Simulation summary

We ran r2SCAN on the tetragonal perovskite PbVO3 (100) surface and found that its surface energy is 0.78 J/m². When the double perovskite lanthanum zinc titanate (111) surface is calculated with r2SCAN, the surface energy is 1.12 J/m².